DFT results

* DyNiPtO<sub>4</sub> [P-1, No. 2]: r2SCAN+U volume per atom 11.3 Å3/atom